A surface Ru atom (bonded to 6 Al and 4 Ru, and to C of the adsorbate; 0.1 Å above the adsorbate-free surface's top heavy atom; one of 2 alike) beside intact adsorbed CH3 on clean RuAl(110) slab (coverage 1.00 per nm²) was studied in PBEsol ΔSCF on r²SCAN+rVV10 geometries (remark: its lab check passed, but had no case like this), where its core-level Ru 3d5/2 binding-energy shift (relative to the substrate's own line) equals 0.09 eV.